compound	case	method	remark	result
oxygen vacancy near the a-La₂O₃/a-HfO₂ interface	0.5 Å into the amorphous HfO2 from interface 1, at a site bonded to 2 Hf + 2 La	HSE06	one site in one model	M_tot (spin) for charge state +2 0.00 μ_B; d_min(Hf–Hf) across the vacancy, q = +2 3.87 Å
one HCl molecule on free-standing monolayer 1H-MoS₂, vacancy of one Mo plus all six S neighbours	dissociated and chemisorbed	HSE06-D3(BJ) on r2SCAN+rVV10 geometries	one such state, which may not be the lowest	total magnetic moment μ_tot (spin contribution) 0.00 μ_B; largest absolute site moment pointing against the main moment, in its PAW sphere 0.68 μ_B; largest magnitude among the atomic moments, PAW sphere 0.72 μ_B; calculated HOMO–LUMO gap at the Γ point in a periodic sheet of 74 atoms 0.72 eV
an As vacancy with added O near the interface of Al2O3 on cation-terminated In0.5Ga0.5As(001)	2.0 Å into the In0.5Ga0.5As from interface 1, the upper cation-terminated (001) face of In0.5Ga0.5As against Al2O3	HSE06	one site in one model	M_tot (spin) for charge state +1 0.00 μ_B; shortest bond distance from the O atom, to a neighbouring Ga, charge state +1 1.955 Å; intrinsic atomic orbital (IAO) partial charge of O in charge state +1 -0.77 e
an O vacancy near the interface of SiO2 on 4H-SiC(1-100)	0.4 Å into the amorphous SiO2 from interface 1, at a site bonded to 2 Si	HSE06	one site in one model	M_tot (spin) for charge state 0 0.00 μ_B; d_min(Si–Si) across the vacancy, q = 0 2.47 Å
oxygen vacancy with 2 incorporated hydrogen atoms near the interface of amorphous La₂O₃ on amorphous SiO₂	0.5 Å into the amorphous La2O3 from interface 1	HSE06	one site in one model	M_tot (spin) for charge state +2 0.00 μ_B
near-interface P–H complex (P on the Si site) in HfO₂/Si(001)	3.1 Å into the Si from interface 1, the upper (001) face of Si against HfO2	HSE06	one site in one model	M_tot (spin) for charge state -2 0.00 μ_B
near-interface H interstitial in the o-HfO₂(100)/a-SiO₂ stack	1.5 Å into the amorphous SiO2 from interface 2, bonded to 1 O at charge +1, bonded to 1 Hf + 1 Si at charge -1	HSE06	one site in one model; its depth differs with its charge	M_tot (spin) for charge state -1 0.00 μ_B; shortest bond distance from the H atom, to a neighbouring Si, charge state -1 1.637 Å; intrinsic atomic orbital (IAO) partial charge of H in charge state -1 -0.28 e
C_i point defect near the interface of a-HfO₂ on a-In₃GaZn₂O₈	0.9 Å into the amorphous In3GaZn2O8 from interface 2, bonded to 3 O at charge +4, bonded to 1 In + 2 O at charge +2	HSE06	one site in one model	M_tot (spin) for charge state +3 1 μ_B; shortest bond distance from the C atom, to a neighbouring O, charge state +3 1.325 Å; intrinsic atomic orbital (IAO) partial charge of C in charge state +3 0.41 e; largest Hirshfeld atomic magnetic moment, on C, in charge state +3 0.43 μ_B
V_O complex with 2 N replacing 2 neighboring O, near the a-HfO₂/a-InGa₃Zn₂O₈ interface	0.2 Å into the amorphous HfO2 from interface 1	HSE06	one site in one model	M_tot (spin) for charge state +5 1 μ_B; largest Hirshfeld atomic magnetic moment, on N, in charge state +5 0.56 μ_B
Cu on Si's site near the interface of pseudomorphic Si0.75Ge0.25 on Si(001)	2.0 Å into the Si0.75Ge0.25 from interface 1, at a site bonded to 4 Si	HSE06	one site in one model	M_tot (spin) for charge state -3 0.00 μ_B; shortest bond distance from the Cu atom, to a neighbouring Si, charge state -3 2.245 Å; intrinsic atomic orbital (IAO) partial charge of Cu in charge state -3 0.65 e
Ge vacancy near the HfO₂/Ge(001) interface	1.8 Å into the Ge from interface 1, the upper (001) face of Ge against HfO2, at a site bonded to 4 Ge	HSE06	one site in one model; the defect moves or rebonds away from this site	M_tot (spin) for charge state +3 1 μ_B; d_min(Ge–Ge) across the vacancy, q = +3 3.36 Å; largest Hirshfeld atomic magnetic moment, on Ge, in charge state +3 0.49 μ_B
one H atom on free-standing graphene with a divacancy rebuilt as three pentagons and three heptagons	at the transition state for passing through	r2SCAN+rVV10	bonds of the sheet break open	total magnetic moment μ_tot (spin contribution) 0.00 μ_B
Ga-site vacancy close to the SiO₂/GaN(11̄00) interface	3.4 Å into the GaN from interface 2, at a site bonded to 4 N	HSE06	one site in one model	M_tot (spin) for charge state -1 2 μ_B; d_min(N–N) across the vacancy, q = -1 3.42 Å; largest Hirshfeld atomic magnetic moment, on N, in charge state -1 0.75 μ_B
a Si dangling bond (backed by two N and one O) with As in place of the Si near the interface of Si4O5N2 on Si(001)	4.1 Å into the amorphous Si4O5N2 from interface 1	HSE06	one site in one model	M_tot (spin) for charge state -1 1 μ_B; shortest bond distance from the As atom, to a neighbouring N, charge state -1 1.827 Å; intrinsic atomic orbital (IAO) partial charge of As in charge state -1 0.73 e; largest Hirshfeld atomic magnetic moment, on As, in charge state -1 0.70 μ_B
free-standing 2H-MoTe₂ monolayer with an adsorbed Ga atom	-	HSE06	may be a broken-symmetry spin state; such sites, shapes and spins missed their lab check	net spin magnetic moment (q = 0) 1 μ_B
V_S–F complex near the a-SiO₂/1L-MoS₂ interface	1.5 Å into the monolayer MoS2 from interface 1	HSE06+D3(BJ)	one site in one model	M_tot (spin) for charge state -1 0.00 μ_B; shortest bond distance from the F atom, to a neighbouring Mo, charge state -1 2.123 Å; intrinsic atomic orbital (IAO) partial charge of F in charge state -1 -0.53 e
oxygen vacancy with an added nitrogen atom near the interface of amorphous SiO₂ deposited on β-Ga₂O₃(2̄01)	1.0 Å into the β-Ga2O3 from interface 1	HSE06	one site in one model	M_tot (spin) for charge state +2 1 μ_B; shortest bond distance from the N atom, to a neighbouring O, charge state +2 1.310 Å; intrinsic atomic orbital (IAO) partial charge of N in charge state +2 -0.26 e; largest Hirshfeld atomic magnetic moment, on N, in charge state +2 0.54 μ_B
an O vacancy near the interface of Al2SiO5 on GaN(0001)	4.0 Å into the amorphous Al2SiO5 from interface 1, the Ga face, (0001), of GaN against Al2SiO5, at a site bonded to 2 Al + 1 Si	HSE06	one site in one model	M_tot (spin) for charge state +1 1 μ_B; d_min(Al–Al) across the vacancy, q = +1 3.32 Å; largest Hirshfeld atomic magnetic moment, on Al, in charge state +1 0.57 μ_B
interstitial H near the interfaces of the HfO₂/SiO₂ stack on Si(001)	4.8 Å into the amorphous HfO2 from interface 2, the first interface of SiO2 with HfO2, bonded to 1 O at charge +1, bonded to 3 Hf at charge -1	HSE06	one site in one model; the H stays a proton, with its electrons on the stack's own atoms	M_tot (spin) for charge state 0 1 μ_B; shortest bond distance from the H atom, to a neighbouring O, charge state 0 0.980 Å; intrinsic atomic orbital (IAO) partial charge of H in charge state 0 0.38 e; largest Hirshfeld atomic magnetic moment, on Hf, in charge state 0 0.41 μ_B
V_O+NH defect near the interface of orthorhombic-phase Hf₀.₅Zr₀.₅O₂(100) on amorphous SiO₂	0.3 Å into the orthorhombic Hf0.5Zr0.5O2 from interface 1	HSE06	one site in one model	M_tot (spin) for charge state -1 1 μ_B; largest Hirshfeld atomic magnetic moment, on Zr, in charge state -1 0.67 μ_B
near-interface N_O plus H in an a-Al₂O₃/a-InGa₃Zn₂O₈ stack	6.3 Å into the amorphous InGa3Zn2O8 from interface 1	HSE06	one site in one model; the passivant doesn't stay bonded at the defect	M_tot (spin) for charge state +5 1 μ_B; largest Hirshfeld atomic magnetic moment, on N, in charge state +5 0.49 μ_B
one Si atom on suspended graphene with a hexagonal hexavacancy whose 6 edge carbons are substituted with O	at the transition state for passing through	rev-vdW-DF2 on r2SCAN+rVV10 geometries	bonds of the sheet break open	total magnetic moment μ_tot (spin contribution) 1.93 μ_B
atomic Co incorporated interstitially in silicon-rich a-SiN:H ([H] = 13 at.%)	charge 0, mean over cells	r2SCAN	the glass is a bond-switching model	total magnetic moment in the initial state of migration 2 μ_B; nearest-neighbor distance of Co in the initial state of migration 1.75 Å; glass strain energy at the initial minimum of the migration path 2.01 eV
a Si vacancy near the interface of SiO2 on Si(111)	1.9 Å into the Si from interface 1, at a site bonded to 4 Si	HSE06	one site in one model	M_tot (spin) for charge state +1 1 μ_B; d_min(Si–Si) across the vacancy, q = +1 2.73 Å; largest Hirshfeld atomic magnetic moment, on Si, in charge state +1 0.46 μ_B